Computed values

With HSE, we obtain for InAlPSb (space group R3m) a computed largest energy gap near the Fermi level of 0.968 eV and a computed energy gap between occupied and unoccupied states of 0.968 eV.
With GGA-PBE, we obtain for the (1 1 0) facet of Ru2CoSn (space group Fm-3m) (film 4.3 angstroms in thickness) an electron work function of 4.54 eV.
Calculations on the (1 0 1) facet of bismuth oxyselenide (space group I4/mmm) (film 7.4 angstroms in thickness) with GGA-PBEsol yield an average nearest-neighbour interatomic distance of 2.320 Å, a geometric slab thickness excluding atomic radii of 5.802 Å and a minimum interatomic distance of 2.160 Å.
Calculations on a neutral Sn vacancy (site 3 of 3) in SnSiGe2 (space group P3m1) (36-atom cell, from the pure elements) with GGA-PBEsol (remark: doubtful: it includes the strain energy of another functional's geometry) yield a defect formation energy of 2.32 eV.